Computed values

We ran LDA on the (110) face of orthorhombic LaPSe (space group Pnma) (10.3 Å film) and found that its computed band gap is 0.47 eV.